Q: What does DFT-HSE06 give for a germanium-on-nitrogen substitution in Sc4N2Se3 [C2/m, monoclinic] (1-in-6 replacement) (remark: doubtful)?
A: The calculated widest gap near the Fermi level is 0.665 eV.

Q: What does DFT-HSE06 give for Y5Ru2O12 [C2/m]?
A: The calculated widest gap near the Fermi level is 1.836 eV, the calculated gap between filled and empty levels is 1.836 eV and the largest spin moment on one atom is 1.558 μB.

Task: estimate the PBEsol0 result for a neutral interstitial lithium atom in HfTi2O6 [P1, triclinic] (supercell of 36 atoms).
Answer: calculated widest gap near the Fermi level 2.499 eV, calculated gap between filled and empty levels 2.470 eV, net spin moment of the cell 1 μB and largest spin moment on one atom 0.700 μB

Task: estimate the DFT (LDA) result for Hf substituting for Y in CaY2O4 [Cmcm] (1 in 8).
Answer: calculated widest gap near the Fermi level 2.803 eV and calculated gap between filled and empty levels 0.000 eV